Simulation summary

SiGe (110)/AlF3 (10-14) interface / r2SCAN+rVV10 with HSE06 band edges / valence offset (film less substrate): 7.77 eV / conduction offset (film less substrate): -1.97 eV
Ir(111) on Ta2O5(100) (B-type pentoxide structure) / r2SCAN+rVV10 (remark: this method failed a lab check: a work of adhesion's change between two substrates) / work of separation: 1.06 J/m² / work of adhesion (at most twice the metal's surface energy): 1.06 J/m² / contact angle: 129 degrees
SbI3/TiNBr heterobilayer / HSE06 with r2SCAN's spin-orbit shift / theoretical lower sheet's gap: 1.60 eV / theoretical upper sheet's gap: 2.42 eV
In2Si2O7 (110) deposited on FeAs2 (010) / r2SCAN+rVV10 / work of separation: 0.485 J/m² / shortest distance across: 1.83 Å / interface dipole: -0.0283 eV
Zr3O (10-11) deposited on LaOS (110) / r2SCAN+rVV10 / shortest distance across: 2.04 Å / interface dipole: 1.23 eV
Fm-3m RbH(110) on Pnnm InS(101) / r2SCAN+rVV10 with HSE06 band edges / valence offset (film less substrate): -1.10 eV / conduction offset (film less substrate): 0.915 eV
RbO (011)/SrZrN2 (10-14) interface, lattice match 2 / r2SCAN+rVV10 with HSE06 band edges / valence offset (film less substrate): -1.00 eV / conduction offset (film less substrate): 1.35 eV
MgF2 (100)/CdTe (100) interface, lattice match 2 / r2SCAN+rVV10 with HSE06 band edges / valence offset (film less substrate): -5.98 eV / conduction offset (film less substrate): 2.36 eV
ScTi4N5 (C2/m) / r²SCAN / net magnetic moment: 0.00 μB/atom
KCl (100)/SrMg2N2 (0001) interface / r2SCAN+rVV10 with HSE06 band edges / valence offset (film less substrate): -4.37 eV / conduction offset (film less substrate): -0.720 eV
Cu3Al (100) deposited on PbSe (111) / r2SCAN+rVV10 (remark: this method failed a lab check: work of separation) / work of separation: 0.562 J/m²
Fm-3m Pt(100) on Pnnm PtO2(110) / r2SCAN+rVV10 with HSE06 band edges (remark: this method failed a lab check: a barrier's change between two metals on one substrate) / electron barrier: 0.832 eV / hole barrier: 1.28 eV
Zr4N3 (C2/m, no. 12) / r²SCAN / net magnetic moment: 0.00 μB/atom
Ag3PS4 (010) deposited on Cs2HgO2 (101) / r2SCAN+rVV10 / work of separation: 0.199 J/m² / shortest distance across: 3.52 Å / interface dipole: 0.737 eV
P63/mmc WS2(0001) on F-43m ZnSe(110) / r2SCAN+rVV10 / work of separation: 0.238 J/m² / shortest distance across: 3.46 Å / interface dipole: -0.0101 eV
TiGe (Pnma, no. 62) / r²SCAN / net magnetic moment: 0.00 μB/atom
BaMoO3 (100) deposited on PtP2 (100) / r2SCAN+rVV10 / shortest distance across: 2.45 Å / interface dipole: -1.96 eV
Fm-3m Pt(111) on Cmc21 Mg2PN3(100) / r2SCAN+rVV10 / shortest distance across: 2.23 Å / interface dipole: 3.19 eV
IrF3 (01-12) deposited on SrCO3 (101), lattice match 2 / r2SCAN+rVV10 / work of separation: 1.49 J/m² / shortest distance across: 2.06 Å / interface dipole: 3.22 eV
CaF2 (111) deposited on Y2Si2O7 (110) / r2SCAN+rVV10 / work of separation: 1.21 J/m² / shortest distance across: 2.21 Å / interface dipole: -0.496 eV
P-4m2 AlGaAs2(100) [zincblende (110)] on F-43m GaAs(110) / r2SCAN+rVV10 with HSE06 band edges / valence offset (film less substrate): -0.285 eV / conduction offset (film less substrate): 0.159 eV; vs lab value: the interface of GaAs with Ga0.5Al0.5As: valence band offset = 210 meV (in size, deduced from two-dimensional hole gas at modulation-doped heterojunction)
La3GaO6 (Cmc21, no. 36) / r2SCAN+rVV10 / work of adhesion to Ag(111) by r2SCAN+rVV10: 0.71 J/m² / energy of the interface with Ag(111) by r2SCAN+rVV10: 1.52 J/m² / wetting ratio with Ag(111) by r2SCAN+rVV10: 0.30
CdI2/Mo0.75W0.25Te2 heterobilayer / r2SCAN+rVV10 with HSE06 band edges / electron barrier from the lower sheet into the upper: 0.107 eV
ZrNI on ZrNCl / HSE06 with r2SCAN's spin-orbit shift / theoretical lower sheet's gap: 2.88 eV / theoretical upper sheet's gap: 1.17 eV